First-principles data

| formula | symmetry | method | result |
|---|---|---|---|
| TiFe2Al5 | I4/mmm, #139 | r2SCAN | elastic shear modulus 78.3 GPa; Young modulus 194 GPa; Poisson coefficient 0.24; D_calc 4.33 g/cm3; bulk modulus B 124 GPa; universal anisotropy index A^U 0.77 |
| C20H10Cl2N2 | C2/c, #15 | r2SCAN+rVV10 | Cl NQCC (absolute value) 71.6 MHz; maximum chlorine nuclear quadrupole resonance (NQR) frequency 35.9 MHz |
| Ca2MgCu2 | C2/c, #15 | r2SCAN | optical absorption per unit volume of a small spherical particle in water between 400 and 700 nm 39 μm²/μm³; optical absorption per unit volume of a small spherical particle in water between 700 and 1350 nm 3.2 μm²/μm³ |
| NaBaVF6 | P312, #149 | r2SCAN+U shifted to the HSE06 gap | direct absorption onset at α = 1 μm⁻¹ 7.38 eV; calculated absorption onset relative to the band gap 3.66 eV; direct absorption onset at α = 10 μm⁻¹ 7.65 eV; α at 589 nm (direct transitions only) 0.00 per μm; maximum theoretical PV efficiency for a 0.5-micrometer-thick absorber (direct absorption only) 0.0 % |
| indium tantalate | C2/m, #12 | r2SCAN shifted to the HSE06 gap | direct absorption onset at α = 1 μm⁻¹ 5.87 eV; calculated absorption onset relative to the band gap 0.68 eV; direct absorption onset at α = 10 μm⁻¹ 6.11 eV; α at 589 nm (direct transitions only) 0.00 per μm; maximum theoretical PV efficiency for a 0.5-micrometer-thick absorber (direct absorption only) 0.0 % |
| sulvanite-type copper tantalum selenide | - | r2SCAN | second-order elastic constant C11 80.1 GPa; second-order elastic constant C12 16.5 GPa; second-order elastic constant C44 20.4 GPa |
| V2Cr3Si3 | Ibam | r2SCAN + spin-orbit coupling | V orbital moment for magnetization along the b axis -0.005 μ_B; orbital moment per V atom (M ∥ a) -0.006 μ_B |
| RhZr6Br15 | Im-3m, #229 | HSE06 | calculated VBM–CBM gap 1.57 eV |